According to HSE06, Ag1 Br1 Ca1 Se1 [R-3m] has a calculated band gap of 2.63 eV.

At the r2SCAN+U+rVV10 level, Na3Li3MnI8 [R-3m] shows an electron density of states mass of 1.5 m_e, an effective density of conduction states at 300 K of 4.5e+19 per cm³, a distance to the next conduction band of its spin of 0.00 eV, a hole mass of 1.6 m_e, a hole density of states mass of 2.3 m_e and an effective density of valence states at 300 K of 8.9e+19 per cm³.

According to r2SCAN, WPd2Pt [P4mm] has a nearest neighbours (W–Pd) of 2.73 Å, a nearest neighbours (W–Pt) of 2.73 Å and a nearest neighbours (Pd–Pd) of 2.77 Å.

According to r2SCAN+U+rVV10, VO(HPO4)·4H2O [P-1] has a volume of 8.3 Å³/atom.